compound	symmetry	case	theory	remark	substitution energy [eV]
Hf<sub>2</sub>TiC<sub>3</sub>	P2/m	vanadium at the titanium position, substituted fraction x = 1/4	PW91	doubtful: it includes the strain energy of another functional's geometry	1.25